Crystal  Symmetry  System  Method  Remark  Shortest Ag-Ag distance (among the unstrained crystal's neighbours, at the highest stress) [Å]  Longest Ag-Ag distance (among the unstrained crystal's neighbours, at the highest stress) [Å]
Ag (silver)  Fm-3m, No. 225  under (111)[-1-12] shear, all other stress components relaxed  r²SCAN  past the first instability in r2SCAN  2.74  3.21